IrPt3Cu2Al3 [Pmm2] was studied in PBEsol, where its volume equals 16.1 Å³ per atom.
Within GAM, Ir5Ni [P4/mmm] is found to have a volume of 13.8 Å³ per atom.